DFT results

Crystal  System  Theory  Si-Ge bond length of the newly formed bond in the product [Å]  H-B bond length of the newly formed bond in the product [Å]
2×1 reconstruction of the clean Ge(001) surface  reaction SiH4(g) → SiH3* + H* (dissociative adsorption; SiH3 goes to the Ge atom and H to the B atom) at the two atoms of one dimer (bare Ge and bare B), 2.56 nm² cell  r2SCAN+rVV10  2.38  1.20